First-principles data

compound & case & method & remark & solution energy referenced to the solute chemical potential at saturation [eV] & solute relaxation volume [Å³ per solute atom] & vacancy–solute binding energy at the most strongly binding neighbor site [eV] \\
\hline
ThSi2-type yttrium disilicide & Sn in dilute solid solution & r2SCAN & it replaces Si & 1.07 & 14.8 & 0.98 \\